First-principles data

tetragonal TaTiN2 (I41/amd), fluorine trapped by the titanium vacancy, F, neighbours: 6×N, 2×Ta, 1×Ti by r²SCAN (remark: not checked against measurements; the real crystal is probably full of vacancies, unlike this ideal one) → E_b of interstitial F to the vacancy (no ZPE, E_b > 0 for attraction) 1.50 eV, interstitial F–vacancy binding energy including zero-point energy (positive = attractive) 1.50 eV
tetragonal Ti2CN (I41/amd), fluorine trapped by the carbon vacancy, F with 6 NN Ti, one host atom moved: N_N → N_C by r²SCAN (remark: not checked against measurements; the lowest interstitial has a host atom off its site, which may take a high barrier to reach; in the undisturbed crystal it would dissolve less, bind to vacancies much more strongly and perhaps move faster; the lone vacancy reconstructs, with one N atom moved from its own site to a site of C) → E_b of interstitial F to the vacancy (no ZPE, E_b > 0 for attraction) 5.09 eV, interstitial F–vacancy binding energy including zero-point energy (positive = attractive) 5.10 eV
hexagonal Ti5Si3 (P63/mcm), fluorine trapped by the silicon vacancy, F at a site neighboring 3 Ti by PBEsol on rescaled r²SCAN geometries (remark: not checked against measurements) → E_b of interstitial F to the vacancy (no ZPE, E_b > 0 for attraction) 0.19 eV, trapping energy of interstitial fluorine at the vacancy (positive if trapping is favourable, including r2SCAN zero-point energy) 0.19 eV